{"formula": "gaseous GeH2(GeH3)", "case": "name: (germyl)dihydridogermanium", "xc": "binary-encounter-Bethe (BEB) theory on G0W0 levels//ωB97X-D3(BJ)", "remark": "not checked against measurements", "electron ionization (EI) cross-section peak energy [eV]": 54}
{"formula": "α-quartz SiO2", "sg": "P3221", "case": "Ga on Si's site next to Mg on Si's site, in its lowest form at each charge", "xc": "DD-r²SCAN", "remark": "the pair may not be bound; its two charges lie on unlike sites or axes; not checked against measurements", "(1−/2−) double acceptor level above the valence band [eV]": 4.79}
{"formula": "amorphous ternary oxide containing indium and gallium in a mole ratio of 1 to 5", "case": "60 Ga atoms, undefected host, quenched structure no. 3", "xc": "r²SCAN with semicore states", "remark": "such values missed their lab check; a learned potential made the glass", "mean absolute ⁷¹Ga quadrupolar coupling constant C_Q over all sites [MHz]": 18.6, "mean gallium-71 quadrupolar coupling magnitude C_Q for the 39 atoms with 4 oxygen nearest neighbours [MHz]": 18.6, "mean gallium-71 quadrupolar coupling magnitude C_Q for the 20 atoms with 5 oxygen nearest neighbours [MHz]": 18.6}
{"formula": "a single Si adatom on bare InAs(110)", "xc": "GGA-PBEsol", "remark": "the same calculation in r2SCAN+rVV10 missed its lab check on barriers; the adatom is metastable, as it's lower once it enters or rearranges the surface", "hopping barrier along the easiest diffusion direction [eV]": 0.723, "activation energy for surface diffusion by hopping, second-lowest-barrier direction [eV]": 0.968}
{"formula": "amorphous In-Ga-Zn oxide (In:Ga:Zn = 1:2:1)", "case": "Ga atom (bonded to 5 O at 1.81 to 2.07 Å), defect-free, quenched sample 7", "xc": "LAK on r²SCAN geometries", "remark": "such values missed their lab check; a learned potential made the glass", "⁷¹Ga C_Q [MHz]": 18.9}
{"formula": "cubic Si", "sg": "Fd-3m", "case": "interstitial argon atom at the Frank partial dislocation bounding an extrinsic stacking fault, Burgers vector 1/3⟨111⟩, line along ⟨110⟩, fault plane (111), core structure: 5/7 ring, with every atom fourfold, one defect per 15.4 Å of line", "xc": "r²SCAN", "dNN(Ar), bulk, q = 0 [Å]": 2.55, "q_Löwdin(Ar), bulk, defect charge 0 [e]": 0.30, "relaxation volume in the bulk, charge state 0 [Å^3]": 25.0}
{"formula": "amorphous In2O3", "case": "In atom (bonded to 5 O; 3.64 Å from the defect) at interstitial H (charge -1; as a hydroxyl; nearest metals In at 2.5 Å, In at 2.6 Å, In at 2.7 Å, In at 2.8 Å and In at 2.9 Å)", "xc": "r²SCAN", "remark": "not checked against measurements; a learned potential made the glass; it may ionize in a larger cell; metals trap two of the electrons, and in HSE06 such forms are almost never as stable as charge +1; includes a lasting rearrangement of the glass; without the cell's charged background, about 0.2 eV higher per unit of positive charge; with the core hole its sign may differ", "initial-state In 1s binding energy relative to the average for indium in the defect-free film [eV]": -0.04, "In 1s binding energy shift in the initial-state approximation, relative to the same atom without the defect [eV]": 0.08}
{"formula": "the reaction H2O* + O* → 2 OH* on Si/Ti-terminated C54-TiSi2(131) (axes a < b < c)", "xc": "harmonic transition-state theory on optB88-vdW//rev-vdW-DF2", "remark": "the same calculation in rev-vdW-DF2 missed its lab check on barriers", "lg(kf/s⁻¹) at 200 °C, site-normalised, unit coverages": 8.2, "lg(kf/s⁻¹) at 300 °C, site-normalised, unit coverages": 8.9, "lg(kf/s⁻¹) at 400 °C, site-normalised, unit coverages": 9.4, "log10(k_rev/s⁻¹) at 300 °C, per site at unit coverages": 6.4}
{"formula": "hexagonal SiC", "sg": "P6_3mc", "case": "O_i at the 90° Si-core Shockley partial in the basal plane, 4H polytype, Burgers vector 1/3⟨1-100⟩, line along ⟨11-20⟩, glide plane (0001), core structure: glide set, with the double-period reconstruction, one defect per 12.3 Å of line", "xc": "r²SCAN", "remark": "not checked against measurements", "core-site defect level (+2/0) above bulk Ev [eV]": 0.63, "(0/-2) transition level above the bulk valence band maximum for the defect in bulk material [eV]": 2.03}
{"formula": "polar orthorhombic Hf0.5Zr0.5O2 (S.G. 29, Pca21), 3.12% O site vacancies, uncompensated", "case": "in-plane cell vectors of the polar phase's (001) plane scaled by -2% biaxial strain, own orientation of lowest energy, one special quasi-random Hf16Zr16O62 cell", "xc": "DFT-LDA", "remark": "not checked against measurements", "shortest axis of the pseudocubic unit cell [Å]": 4.898, "middle pseudocubic lattice parameter [Å]": 5.091, "longest pseudocubic lattice constant [Å]": 5.207}
{"formula": "Mg-substituted ZnS in the layered hexagonal phase, kept flat, with Mg at 8.33% cation-site occupancy", "case": "fully relaxed Zn44Mg4S48 supercell, one special quasi-random structure", "xc": "GGA-PBEsol", "remark": "not checked against measurements", "ΔE vs. wurtzite (B4) [meV per formula unit]": 312.8}
{"formula": "lone Ir adatom on biaxially stretched single-layer WS2 (3% tensile strain)", "xc": "HSE06//r²SCAN+rVV10", "remark": "the same calculation in r2SCAN+rVV10 missed its lab check on barriers", "hopping barrier along the easiest diffusion direction [eV]": 1.052}
{"formula": "amorphous In-Ga-Zn oxide (In:Ga:Zn = 1:3:2)", "case": "nearest metal to an H on metal at interstitial H (charge -1)", "xc": "r²SCAN", "remark": "such values missed their lab check; a learned potential made the glass; some sites aren't minima in HSE06; some sites include a lasting rearrangement of the glass; most sites probably have a lower form", "site-averaged magnitude of the ⁶⁷Zn NMR quadrupolar coupling C_Q (14 such Zn sites) [MHz]": 22.3, "smallest magnitude of C_Q = e²qQ/h for ⁶⁷Zn among 14 sites where the species is Zn [MHz]": 6.1, "unsigned ⁶⁷Zn QCC (C_Q), max. over 14 Zn sites [MHz]": 36.1, "⁶⁷Zn NQCC (C_Q) magnitude scatter (1σ, N = 14 Zn sites) [MHz]": 8.8, "average absolute quadrupolar coupling constant C_Q of Zn-67, 11 sites bonded to 3 O and 1 H [MHz]": 22.8, "average absolute quadrupolar coupling constant C_Q of Zn-67, 3 sites bonded to 4 O and 1 H [MHz]": 20.5}
{"formula": "near-interface C interstitial in nitrided SiO2/4H-SiC on the polar faces", "case": "2.2 Å into the amorphous SiO2 from interface 2, the C face, (000-1), of 4H-SiC against nitrided SiO2, bonded to 1 O + 1 Si at charge +2, bonded to 1 O + 2 Si at charge -2", "xc": "HSE", "remark": "one site in one model; includes a wider rearrangement of the stack; not converged with the cell's size; this method missed its lab check; includes rebonding", "configuration coordinate displacement ΔQ for the +2/0 transition [amu^½ Å]": 8.5}
{"formula": "CCF3 adsorbed on Ir(111) already carrying 5.8 O adatoms per square nanometre", "case": "1.03 nm² surface supercell", "xc": "rev-vdW-DF2", "remark": "this method missed its lab check on clean surfaces", "formation energy taking CH4(g), HF(g) and H2(g) as reference states [eV]": 3.23, "ΔΔE_ads vs. clean surface (positive = weaker binding) [eV]": 0.48}
{"formula": "a-InGaZnO (In:Ga:Zn = 2:3:1)", "case": "H atom (neighbours Ga at 1.58 Å (which has 4 O), In at 2.26 Å (4 O); nearest O at 2.52 and 2.57 Å) at an O vacancy holding two H (charge +2; as one H on metal and a hydroxyl; the missing O was bonded to 2 In and 2 Ga; nearest metals Ga at 1.9 Å, Ga at 2.4 Å, In at 2.5 Å, In at 3.0 Å and In at 3.4 Å)", "xc": "HSE06 on r²SCAN geometries", "remark": "such values missed their lab check, which had only other elements; a learned potential made the glass", "²H C_Q [MHz]": 0.074, "EFG tensor asymmetry": 0.13}